Computed values

When a (0001) slab of FeMnGe (No. 164) is calculated with r²SCAN, the work function is 3.68 eV. We ran r2SCAN+rVV10 on RbEr2Cu3Se5 (Cmcm) and found that its G is 33 GPa and its Young's modulus of elasticity is 84 GPa. When a (061) slab of SnNi2Sc2 (No. 65) (spin polarization neglected) is calculated with r²SCAN, the specific surface energy is 1.44 J/m². We ran r²SCAN on BaZrTe3 (Pnma) and found that its G is 19 GPa and its Young's modulus of elasticity is 48 GPa. When MgCaSrP2 (No. 36) is calculated with diffusion Monte Carlo on cohesion (with LDA's fixed nodes), the DMC cohesive energy is 3.60 eV/atom. We ran AMSET (on r2SCAN's bands) on ullmannite-type IrSbSe (light: sun, lifetime: 1, gap: G0W0, bands: semilocal) and found that its μ_n in the cell is 42.1 cm²/Vs and its hole drift mobility in the PV cell is 203.1 cm²/Vs. We ran r2SCAN+rVV10 on In2AgAsSe2 (No. 119) and found that its formation enthalpy is -0.44 eV/atom. We ran HSE06 on C2H7B7P2ICl (No. 14) and found that its calculated bandgap energy is 4.35 eV. We ran PBEsol on Pd4Nb5P4 (No. 87) and found that its ρ is 8.82 g cm⁻³, its decomposition energy ΔE_d (compound minus competing phases) is -1 meV atom⁻¹ and its density of states at the Fermi level is 0.45 per eV per atom. When Ga2Nb3C (No. 213) is calculated with r²SCAN, the net magnetization is 0.00 μB per atom. We ran r²SCAN on Sn11Ni4Li9 (No. 65) and found that its formation enthalpy is -0.25 eV/atom. We ran PBEsol+DMFT at 600 K with a fixed double counting on Mo2Hf2C3 (No. 12) and found that its minimum of the magnetic-ion character at the VBM and at the CBM (DMFT, 0 if gapless or if the gap is set by a wide band) is 0.00 %. When RbMgBO3 (P213) is calculated with r²SCAN, the formation enthalpy is -2.62 eV/atom. We ran r²SCAN on Al12AuY4 (No. 229) and found that its ρ is 4.49 g cm⁻³, its decomposition energy ΔE_d (compound minus competing phases) is 20 meV atom⁻¹, its cohesive energy E_c is 4.21 eV/atom and its density of states at the Fermi level is 0.31 per eV per atom. We ran r²SCAN on a (411) slab of CdAu4Pd4 (No. 139) and found that its specific surface energy is 1.28 J/m². We ran r²SCAN on a (100) slab of chalcopyrite lithium indium telluride (No. 122) (remark: perhaps lowered by a distortion) and found that its specific surface energy is 0.44 J/m². We ran r²SCAN on NbVO4 (Pbcn) and found that its G is 104 GPa and its Young's modulus of elasticity is 272 GPa. When orthorhombic tellurium hexafluoride is calculated with r2SCAN+rVV10, the net magnetization is 0.00 μB per atom. We ran the RPA on formation and cohesion (on r2SCAN's orbitals) on Cs2S3 (dicesium trisulfide) (No. 36) and found that its RPA energy of formation ΔE_f is -1.03 eV/atom. When AlTiZr (No. 194) is calculated with r²SCAN, the G is 68 GPa and the Young's modulus of elasticity is 170 GPa. When a (013) slab of orthorhombic NiTiSi (No. 62) (spin polarization neglected) is calculated with r²SCAN, the specific surface energy is 2.47 J/m². We ran r²SCAN on Al2Ca3P4 (No. 15) and found that its formation enthalpy is -1.19 eV/atom. When Fe8O9 (No. 1) is calculated with r2SCAN+U, the maximum magnetic moment on an individual atom is 3.91 Bohr magnetons, the magnetization is 0.00 T and the energy of the lowest non-ferromagnetic order relative to the ferromagnetic state is -63 meV per magnetic atom. We ran HSE06 on MnKI3 (No. 62) and found that its maximum magnetic moment on an individual atom is 4.60 Bohr magnetons, its magnetization is 0.00 T and its energy of the lowest non-ferromagnetic order relative to the ferromagnetic state is -3 meV per magnetic atom. When V3SrO8 (No. 12) is calculated with r2SCAN+DMFT at 600 K, paramagnetic, the largest instantaneous local magnetic moment along one axis from DMFT is 1.52 Bohr magnetons and the largest persistent on-site moment along one axis in the paramagnetic DMFT solution is 0.97 Bohr magnetons. We ran r²SCAN on Fe11Si5 (No. 221) (remark: not an altermagnet) and found that its transport spin polarization for the optimal current direction is 0.00 %, its largest altermagnetic band splitting is 0.00 eV and its average altermagnetic spin splitting is 0.000 eV. When the (100) surface of Li3OCl (Pm-3m) is calculated with r²SCAN, the specific surface energy is 0.52 J/m². When a (112) slab of D023 Pd3Mn (No. 139) is calculated with r²SCAN, the specific surface energy is 1.68 J/m². When Ca2PbO4 (calcium orthoplumbate) (No. 55) is calculated with r²SCAN, the r2SCAN-calculated ε_inf is 4.27. When Mn4TmSi2 (No. 136) is calculated with r²SCAN, the bulk modulus K is 81 GPa. When Al5Ti3 (No. 47) is calculated with r²SCAN, the ρ is 3.65 g cm⁻³, the decomposition energy ΔE_d (compound minus competing phases) is 14 meV atom⁻¹, the cohesive energy E_c is 4.45 eV/atom and the density of states at the Fermi level is 0.52 per eV per atom. When the (100) surface of Na5GaGe2 (Ibam) is calculated with r²SCAN, the work function is 2.14 eV.